DFT results

* Zr5Al6C9 (No. 166), dilute O dopant: DFT (r2SCAN) ΔH_sol(O on C site) -4.10 eV, ΔH_sol(O on C site) at saturation 1.32 eV, misfit volume of substitutional oxygen on the carbon sublattice -1.4 Å^3
* Ca15Zn4BeO20 (No. 1): r2SCANh static dielectric constant κ 15.1